Mo₃Al intermetallic (space group Pm3̄n) by RPBE on rescaled r2SCAN geometries -> bulk electronic density of states at EF 0.461 states/(eV atom)
ruthenium silicide (Ru₂Si) (space group Pnma) by PBEsol on rescaled r2SCAN geometries -> bulk electronic density of states at EF 0.737 states/(eV atom)
ruthenium monoaluminide (space group Pm3̄m) by PBEsol + non-self-consistent spin-orbit coupling on rescaled r2SCAN geometries -> bulk electronic density of states at EF 0.787 states/(eV atom)
iridium monosilicide (space group Pnma) by r²SCAN -> bulk electronic density of states at EF 0.323 states/(eV atom)
tantalum monophosphide (space group I4₁md) by RPBE on rescaled r2SCAN geometries -> bulk electronic density of states at EF 0.0364 states/(eV atom)
tantalum monoarsenide (space group I4₁md) by PBEsol + non-self-consistent spin-orbit coupling on rescaled r2SCAN geometries -> bulk electronic density of states at EF 0.0399 states/(eV atom)
tantalum disilicide (space group P6₂22) by RPBE on rescaled r2SCAN geometries -> bulk electronic density of states at EF 0.338 states/(eV atom)
Pd2Si (space group P-62m) by r²SCAN -> bulk electronic density of states at EF 0.192 states/(eV atom)